Calculated properties

CsCdAlTe3 in P2221 by r2SCAN → average volume per atom 36.9 Å^3/atom